According to r²SCAN, Zr₂Au₂Al₃Ga intermetallic (space group Fmmm, No. 69) has a ρ of 8.684 g/cm³, an average nearest-neighbor distance of 2.869 Å, a unit cell dimension a of 7.948 Å, a b of 8.276 Å, a c lattice constant of 8.455 Å and a mean distance between the zirconium site and the 12 closest atoms of 2.909 Å. At the GGA-PBEsol level, Pt₂NiSn intermetallic (space group P4/mmm, No. 123) shows a ρ of 15.76 g/cm³, an average nearest-neighbor distance of 2.763 Å, a unit cell dimension a of 3.917 Å, a c lattice constant of 3.899 Å and a mean distance between the platinum site and the 12 closest atoms of 2.766 Å. According to HSE06+D3, V₂Se₃SH₂ (space group R3m, No. 160) has a ρ of 5.364 g/cm³, an average nearest-neighbor distance of 2.136 Å, a unit cell dimension a of 6.351 Å and a c lattice constant of 19.83 Å. At the GGA-PBEsol level, the lead mercury oxide Pb₄HgO₅ (space group I4/m, No. 87) shows a ρ of 10.83 g/cm³, a unit cell dimension a of 8.233 Å, a c lattice constant of 5.021 Å and a mean distance between the lead site and the 6 closest atoms of 2.629 Å. At the r²SCAN level, Ti2Ni7 (space group Fmmm) shows a ρ of 8.058 g/cm³, an average nearest-neighbor distance of 2.334 Å, a unit cell dimension a of 4.432 Å, a b of 8.111 Å, a c lattice constant of 11.62 Å and a Ni-site bond distance averaged over the first neighbor shell of 2.550 Å. At the r²SCAN level, Cs₄SrCaMg₂Bi₄ (space group Ama2, No. 40) shows a ρ of 4.931 g/cm³, an average nearest-neighbor distance of 3.383 Å, a unit cell dimension a of 10.71 Å, a b of 10.77 Å and a c lattice constant of 18.02 Å. At the GGA-PBEsol level, chromium(III) telluride (space group R3̄, No. 148) shows a ρ of 6.823 g/cm³, an average nearest-neighbor distance of 2.683 Å, a unit cell dimension a of 6.768 Å, a c lattice constant of 17.92 Å and a Cr-site bond distance averaged over the first neighbor shell of 2.756 Å. In the lab, Cr2Te3 (P-31c) shows a density of 7 g/cm³. According to HSE06, BaLaFeSnO₆ (space group Pc, No. 7) (remark: not the ground state) has a ρ of 6.912 g/cm³, an average nearest-neighbor distance of 2.134 Å, a unit cell dimension a of 5.700 Å, a b of 5.734 Å, a c lattice constant of 9.845 Å and a lattice parameter β (conventional cell) of 125.3 °. According to GGA-PBEsol, La₃LuCu₄Sn₂ intermetallic (space group Amm2, No. 38) has a ρ of 8.121 g/cm³, an average nearest-neighbor distance of 2.738 Å, a unit cell dimension a of 3.958 Å, a b of 10.54 Å, a c lattice constant of 10.61 Å and a Cu-site bond distance averaged over the first neighbor shell of 2.885 Å. At the r²SCAN level, the scandium titanium niobium oxide ScTi₂NbO₇ (space group Cmcm, No. 63) shows a ρ of 5.042 g/cm³, an average nearest-neighbor distance of 2.023 Å, a unit cell dimension a of 9.887 Å, a b of 7.150 Å, a c lattice constant of 6.440 Å and a mean distance between the titanium site and the 7 closest atoms of 2.061 Å. According to HSE06+D3, TaNb₂Se₆H₃ (space group Cc, No. 9) has a ρ of 6.998 g/cm³, an average nearest-neighbor distance of 2.286 Å, a unit cell dimension a of 5.876 Å, a b of 10.18 Å, a c lattice constant of 13.53 Å and a lattice parameter β (conventional cell) of 98.33 °. At the r²SCAN level, Mg3Zn5S6Se2 (space group P3m1) shows a ρ of 3.631 g/cm³, an average nearest-neighbor distance of 2.378 Å, a unit cell dimension a of 3.920 Å, a c lattice constant of 25.77 Å and a mean distance between the magnesium site and the 4 closest atoms of 2.454 Å. According to HSE06+D3, ZrGe2SSe5 (space group Cm) has a ρ of 4.989 g/cm³, an average nearest-neighbor distance of 2.493 Å, a unit cell dimension a of 6.308 Å, a b of 10.98 Å, a c lattice constant of 6.379 Å and a lattice parameter β (conventional cell) of 92.17 °. According to r2SCAN+D3(BJ), Si₄GeSSe₉ (space group Cm, No. 8) has a ρ of 4.780 g/cm³, an average nearest-neighbor distance of 2.435 Å, a unit cell dimension a of 21.86 Å, a b of 3.481 Å, a c lattice constant of 8.606 Å and a lattice parameter β (conventional cell) of 100.2 °. At the r²SCAN level, MgAs2O6 (space group P-421m) shows a ρ of 5.118 g/cm³, an average nearest-neighbor distance of 1.784 Å, a unit cell dimension a of 4.462 Å, a c lattice constant of 8.805 Å and a mean distance between the arsenic site and the 6 closest atoms of 1.864 Å. At the r²SCAN level, MoCo₆Ti₅ intermetallic (space group Cmmm, No. 65) shows a ρ of 7.139 g/cm³, an average nearest-neighbor distance of 2.571 Å, a unit cell dimension a of 4.229 Å, a b of 12.67 Å, a c lattice constant of 5.980 Å and a mean distance between the molybdenum site and the 14 closest atoms of 2.764 Å. At the GGA-PBEsol level, the silver sodium chloride AgNa₂Cl₃ (space group P3̄m1, No. 164) shows a ρ of 3.376 g/cm³, an average nearest-neighbor distance of 2.763 Å, a unit cell dimension a of 3.957 Å, a c lattice constant of 9.437 Å and a mean distance between the silver site and the 6 closest atoms of 2.731 Å. At the r²SCAN level, BaOsGeO₆ (space group P3̄1c, No. 163) shows a ρ of 6.323 g/cm³, an average nearest-neighbor distance of 1.998 Å, a unit cell dimension a of 5.177 Å and a c lattice constant of 11.23 Å. According to r²SCAN, In₂NP (space group P3m1, No. 156) (ordered P3m1 structure with 38% unlike-atom pairs) has a ρ of 5.599 g/cm³, an average nearest-neighbor distance of 2.285 Å, a unit cell dimension a of 3.848 Å and a c lattice constant of 25.40 Å. At the r²SCAN level, ordered Zr₀.₅Ti₀.₅N (space group P2/m, No. 10) shows a ρ of 6.351 g/cm³ and an average nearest-neighbor distance of 2.214 Å. According to HSE06, Mg₂ZnSe₂Te (space group Cmc2₁, No. 36) has a ρ of 4.047 g/cm³, an average nearest-neighbor distance of 2.545 Å, a unit cell dimension a of 12.72 Å, a b of 7.396 Å, a c lattice constant of 6.970 Å and a mean distance between the zinc site and the 4 closest atoms of 2.570 Å. At the GGA-PBEsol level, the strontium niobium iron selenide Sr₃NbFe₂Se₉ (space group P3̄m1, No. 164) shows a ρ of 5.572 g/cm³, an average nearest-neighbor distance of 2.623 Å, a unit cell dimension a of 6.940 Å, a c lattice constant of 8.419 Å and a mean distance between the selenium site and the 2 closest atoms of 2.450 Å. According to r²SCAN, Cs2Rh2NiS4 (space group Cmme) has a ρ of 4.790 g/cm³, an average nearest-neighbor distance of 2.507 Å, a unit cell dimension a of 10.03 Å, a b of 14.86 Å and a c lattice constant of 6.126 Å. At the r2SCAN+D3(BJ) level, ordered MoSe₁.₂₅Te₀.₇₅ (space group P3m1, No. 156) shows a ρ of 7.238 g/cm³, an average nearest-neighbor distance of 2.580 Å, a unit cell dimension a of 3.389 Å, a c lattice constant of 26.79 Å and a mean distance between the molybdenum site and the 6 closest atoms of 2.601 Å.